Computed values

crystal & case & functional & remark & ¹⁷⁷Hf isotropic hyperfine parameter a$_{iso}$ [MHz] & dipolar ¹⁷⁷Hf hyperfine coupling constant T (A∥ = a$_{iso}$ + 2T) [MHz] \\
\hline
m-hafnium oxide & nitrogen-lithium pair (N$_\text{O}$–Li$_\text{i}$), charge -1, spin 1/2, on the O site with 4 Hf at a mean 2.20 Å, about C1 symmetry, nucleus: Hf with 6 O at 2.07 to 2.30 Å, 1 N at 2.16 Å and 1 Li at 2.68 Å, 3.34 Å from the atom with the most spin & DD-PBE0 on HSE06 geometries & hardly checked against measurements for such a metal; this charge is never the stable one; the orbital term is left out, and may be large; the isotropic part lacks core polarization & -9.32 & 4.87 \\